Calculated properties

Q: What does DFT-PBEsol give for Fe2PtPdNi4 [Amm2]?
A: The unit-cell parameter a is 3.611 Å, the b lattice parameter is 7.223 Å, the unit-cell edge length c is 7.295 Å, the density is 11.31 g cm⁻³, the average nearest-neighbor distance ⟨dNN⟩ is 2.480 Å and the minimum distance from Fe to its nearest neighbors is 2.458 Å.

Q: What does DFT-PBEsol give for ordered Ge0.5625Si0.4375 [Pm] ((100) in-plane biaxial strain of +2.4%)?
A: The unit-cell parameter a is 6.719 Å, the b lattice parameter is 4.032 Å, the unit-cell edge length c is 13.21 Å, the density is 3.945 g cm⁻³, the average nearest-neighbor distance ⟨dNN⟩ is 2.413 Å and the minimum distance from Si to its nearest neighbors is 2.389 Å.

Q: What does DFT-PBE give for Cd2ZnS2Se [Imm2] (-2.4% biaxial strain in the (010) plane)?
A: The unit-cell parameter a is 4.013 Å, the b lattice parameter is 4.238 Å, the unit-cell edge length c is 17.30 Å, the density is 4.890 g cm⁻³, the average nearest-neighbor distance ⟨dNN⟩ is 2.474 Å and the minimum distance from Se to its nearest neighbors is 2.484 Å.

Q: What does DFT-r2SCAN give for the lead titanium tin oxide PbTi2SnO6 [P4mm]?
A: The unit-cell parameter a is 5.414 Å, the unit-cell edge length c is 4.537 Å, the density is 6.464 g cm⁻³, the average nearest-neighbor distance ⟨dNN⟩ is 1.970 Å, the minimum distance from Ti to its nearest neighbors is 1.734 Å and the maximum first-shell Ti–neighbour separation r_max is 1.734 Å.